{"formula": "RbAgNpS3", "sg": "Cmcm", "xc": "r2SCAN+rVV10 shifted to the HSE06 gap", "calculated excess of the optical onset over the energy gap [eV]": 0.05, "threshold energy for direct absorption of 10 per micrometer [eV]": 2.37, "optical absorption coefficient for vertical transitions at a wavelength of 589 nm [per μm]": 2.2, "photovoltaic efficiency limit of a 0.5 μm film from direct optical transitions [%]": 20.9}